crystal, symmetry, case, theory, remark, result
Cd0.886Mg0.114Se, F-43m, random mixed crystal, hybrid DFT (HSE06), -, calculated band gap 1.7 eV
Cs3Pr2PmS6, C2/m, "Pr on Cs's site, site 2a at 0 0 0", r2SCAN+rVV10 with HSE06 band edges, further charges may be stable, unpaired electrons outside 4f shells (charge +2) 0.00; unpaired electrons outside 4f shells (charge +1) 1
Sr3In2P4, Pnnm, "In on P's site, site 4g at 0.25 0.83 0", r2SCAN+rVV10 with HSE06 band edges, -, unpaired electrons (charge +1) 1; unpaired electrons (charge -1) 1
AlCa2O3Br, P4/nmm, -, hybrid DFT (HSE06), -, calculated layer band gap 5.81 eV
BaCu(PO4)F, P212121, "(100) surface, ending in O over O", DFT (r2SCAN), -, surface energy 0.8 J/m2
bismuth fluoride BiF5, I4/m, "(110) face, F termination above F and BiF", r2SCAN+rVV10, -, calculated gap at face 2.74 eV
ZnCaOS, P63mc, lanthanum-on-calcium substitution (La_Ca), hybrid DFT (HSE06), -, transition level above valence band (+1/0) 4.00 eV; transition level below conduction band (+1/0) 0.04 eV
B20 RuGe, P213, "Ga on Ge's site, in the growth that favours it most", r2SCAN with HSE06 band edges, -, formation energy with Fermi level in mid gap -0.06 eV
Nb3B3C, Cmcm, -, DFT (r2SCAN), -, nearest neighbours (B–B) 1.80 Å; nearest neighbours (Nb–C) 2.13 Å; nearest neighbours (Nb–B) 2.35 Å
silver beryllium tin selenide Ag2BeSnSe4, I-4, "tin on the silver site (Sn_Ag), lattice site 2a (0 0 0), growth environment most favourable for its incorporation", r2SCAN+rVV10 with HSE06 band edges, further charges may be stable, formation energy with Fermi level in mid gap 1.42 eV
monoclinic HfO2, P21/c, silicon–silicon defect pair (Si_Hf–Si_Hf), hybrid DFT (HSE06), some electrons of Si_Hf–Si_Hf(-4) may be the host's own; Si_Hf–Si_Hf(-4) may not be converged, metastable transition level above valence band (-3/-4) 5.28 eV; metastable transition level below conduction band (-3/-4) 0.41 eV
calcium bismuth gallium oxide Ca2BiGaO6, P21/c, "lithium-on-calcium substitution (Li_Ca), Δμ from equilibrium with the host's decomposition products", r2SCAN with HSE06 band edges, further charges may be stable, formation energy with Fermi level at valence band top (charge +3) -0.29 eV; formation energy with Fermi level at valence band top (charge +1) 1.92 eV; formation energy with Fermi level at valence band top (charge 0) 2.44 eV; formation energy with Fermi level at valence band top (charge -1) 3.34 eV
Ag6W3O8(TeO3)4, C2/c, "interstitial O, in equilibrium with the phases into which the crystal would decompose", r2SCAN with HSE06 band edges, further charges may be stable, formation energy with Fermi level at valence band top (charge -1) 3.74 eV; formation energy with Fermi level at valence band top (charge -2) 5.10 eV
2H-CuAlO2, P63/mmc, N on O's site, hybrid DFT (HSE06), further charges may be stable, transition level above valence band (0/-1) 0.79 eV; transition level below conduction band (0/-1) 2.70 eV
c-In2O3, -, fluorine–molybdenum defect pair (F_O–Mo_In), PBE0, -, binding energy (positive if they attract) (F_O(+1) + Mo_In(+3) → F_O–Mo_In(+4)) -1.13 eV; binding energy (positive if they attract) (F_O(+1) + Mo_In(+2) → F_O–Mo_In(+3)) -0.82 eV; binding energy (positive if they attract) (F_O(+1) + Mo_In(+1) → F_O–Mo_In(+2)) -0.48 eV
B1 YSe, -, "paired Se-on-Y and Y-on-Se antisites, charge: 0", DFT (r2SCAN), -, energy to exchange two nearby atoms 8.32 eV
Gd1.5Y0.5Ti2O7, Fd-3m, random alloy, DFT (r2SCAN), -, volume 12 Å³/atom
ordered In0.875Al0.125P(100), F-43m, "a half-occupied layer of In termination above 4 P, from the bulk band edges", hybrid DFT (HSE06), -, ionization potential 5.1 eV
HfZrO4, P-4m2, interstitial Zr, hybrid DFT (HSE06), further charges may be stable, transition level above valence band (+4/+3) 3.40 eV; transition level below conduction band (+4/+3) 2.56 eV; transition level above valence band (+3/+2) 3.42 eV; transition level below conduction band (+3/+2) 2.54 eV; transition level above valence band (+2/+1) 4.38 eV; transition level below conduction band (+2/+1) 1.58 eV
TaSiSe, P4/nmm, -, r2SCAN+rVV10, -, calculated layer band gap 0.00 eV
thorium gold silicide ThAuSi, P-6m2, "(0001) face, AuSi termination above Th", DFT (r2SCAN), -, work function 4.9 eV
gallium oxide Ga2O3, C2/m, "diffusion of gallium-site calcium via gallium vacancies, β-phase, q=-4", DFT (r2SCAN), "The guest and the vacancy have formal charges of one sign, so they may repel, and be kept together only by the definition; In r2SCAN a form with the empty site further from the guest, or the host further rearranged, lies up to 0.5 eV below the lowest compact form; The r2SCAN search in 90 sites also met a path whose top is at only about 1.8 eV", migration barrier (along [0 1 0]) 2.16 eV; top of the highest hop in which the guest moves 1.54 eV; upper bound on the migration barrier (within the (2 0 -1) plane) 2.55 eV; upper bound on the migration barrier (in all three dimensions) 2.98 eV
Zn2GeSiN4, P21, Si vacancy, r2SCAN with HSE06 band edges, further charges may be stable, zero phonon line (hole capture at charge 0) 2.14 eV; relaxation energy (hole capture at charge 0) 0.65 eV; mean phonon energy (hole capture at charge 0) 62 meV; lower bound on the Huang Rhys factor (hole capture at charge 0) 10.5; classical barrier to nonradiative capture (hole capture at charge 0) 0.84 eV; emission peak if radiative (hole capture at charge 0) 1.49 eV
wurtzite AlN, P63mc, Ti on Al's site next to Y on Al's site, DFT (r2SCAN), -, binding energy (positive if they attract) (Ti_Al(+1) + Y_Al(0) → Ti_Al–Y_Al(+1)) 0.13 eV; binding energy (positive if they attract) (Ti_Al(0) + Y_Al(0) → Ti_Al–Y_Al(0)) 0.19 eV; binding energy (positive if they attract) (Ti_Al(-1) + Y_Al(0) → Ti_Al–Y_Al(-1)) 0.29 eV